GGA-PBEsol gives monoclinic MgLaCuAsP (space group Cm, no. 8) a V/N of 21 Å³/atom.
r²SCAN predicts that monoclinic Y₃Al₂S₆ (space group C2/m, no. 12) has a V/N of 20 Å³/atom.
rVV10 gives trigonal HfTi₂Te₆ (space group P3̄1m, no. 162) a V/N of 29 Å³/atom.
GAM predicts that cubic BaSrUCoO₆ (space group F4̄3m, no. 216) has a V/N of 15 Å³/atom.
r²SCAN gives orthorhombic BaCaCdPAs (space group Cmc2₁, no. 36) a V/N of 28 Å³/atom.
r²SCAN gives rhombohedral Nb₃V₃CoRh (space group R3, no. 146) a V/N of 15 Å³/atom.
r²SCAN gives Ag2InSbSe4 (space group Aem2) a V/N of 28 Å³/atom.
GGA-PBEsol predicts that tetragonal Zn₂SnGeAs₄ (space group I4̄, no. 82) has a V/N of 24 Å³/atom.
r2SCAN+rVV10 gives orthorhombic LaNi₂Ga₅ (space group Immm, no. 71) a V/N of 17 Å³/atom.
GGA-PBEsol predicts that rhombohedral Zr₃NbN₄ (space group R3̄m, no. 166) has a V/N of 11 Å³/atom.
MACE-MPA-0 (machine-learned potential) gives orthorhombic ScCo₂Zn (space group Cmcm, no. 63) a V/N of 14 Å³/atom.
GGA-PBEsol gives rhombohedral NiCu₃Al₃ (space group R3m, no. 160) a V/N of 13 Å³/atom.
HSE gives Ca2HfPbO6 (space group P21/c) a V/N of 13 Å³/atom.
HSE gives MgAlInSnO6 (space group R3) a V/N of 11 Å³/atom.
HISS gives tetragonal TaTi₂NbAl₄ (space group I4/mmm, no. 139) a V/N of 16 Å³/atom.
OFR2 gives tetragonal KRb₄AuO₂Te (space group P4/mmm, no. 123) a V/N of 32 Å³/atom.